Calculated properties

Crystal & Symmetry & Method & Lightness in the CIE L*a*b* color space & a* & Colour coordinate b* & C* \\
\hline
NbVNi & Imma & DFT-r2SCAN & 81 & 0.00 & 2 & 2 \\
VMnGa$_2$ & #123 & DFT-r2SCAN & 77 & -1 & 4 & 5 \\
Ba$_3$Zn$_2$Si$_4$ & #12 & DFT-r2SCAN & 69 & -1 & -1 & 1 \\
Zr$_4$IrN$_2$ & #63 & DFT-r2SCAN & 76 & 2 & 9 & 9 \\
MgZrZnAl & #47 & DFT-r2SCAN & 76 & -3 & 5 & 6 \\
SrCu$_4$Si$_2$ & #140 & DFT-r2SCAN & 69 & 2 & -4 & 5 \\
Ag$_2$AuIn & #119 & DFT-r2SCAN & 87 & 1 & 4 & 4 \\
LaAgSn$_2$ & #63 & DFT-r2SCAN & 79 & 1 & 3 & 3 \\
PdAuGe$_2$ & #164 & DFT-r2SCAN & 88 & -3 & 5 & 6 \\
VWMo2 & Fm-3m & DFT-r2SCAN & 80 & 1 & 2 & 2 \\
LaPt3As & P4/nmm & DFT-r2SCAN & 75 & 2 & -5 & 6 \\
Tm$_2$Ni$_2$Sn & #127 & DFT-r2SCAN & 79 & 2 & 3 & 4 \\
Li$_8$HgAl$_2$ & #166 & DFT-r2SCAN & 88 & -2 & 47 & 47 \\
La$_{12}$Ni$_6$Ag & #204 & DFT-r2SCAN & 81 & 0.00 & 5 & 5 \\
β-tin & #141 & DFT-r2SCAN & 94 & -1 & -1 & 1 \\
Ni$_3$AuAs$_8$ & #148 & DFT-r2SCAN & 82 & 0.00 & -2 & 2 \\
Pd$_{15}$InSn$_4$ & #123 & DFT-r2SCAN & 85 & -1 & 4 & 4 \\
Sc$_4$BiSb$_2$Se & #10 & DFT-r2SCAN & 70 & 0.00 & -1 & 1 \\
LaCu$_3$Mn$_4$O$_{12}$ & #204 & r2SCAN+U & 54 & 0.00 & -10 & 10 \\
Zr4AgZn3 & P4/mmm & DFT-r2SCAN & 78 & 1 & 2 & 2 \\
Sr$_3$Ga$_4$Ge$_4$ & #12 & DFT-r2SCAN & 75 & 1 & -1 & 1 \\
Pt$_5$ZnP & #123 & DFT-r2SCAN & 83 & -1 & -1 & 1 \\
PdAuBi & Cmcm & DFT-r2SCAN & 85 & -2 & 3 & 3 \\
Re4Al11 & P-1 & DFT-r2SCAN & 74 & -2 & -1 & 2 \\